zinc-blende InP [F4̄3m, No. 216], +0.8% uniaxial strain along [001] | DFT (PBEsol) | ρ_calc 4.750 g/cc | average nearest-neighbor distance 2.549 Å | minimum first-shell distance around P 2.549 Å | distance from P to its farthest first-shell neighbor 2.549 Å | ⟨ε_⊥⟩ -0.283 % [lab value: unstrained InP (F-43m): density 4.79 g/cm³ (theoretical density)]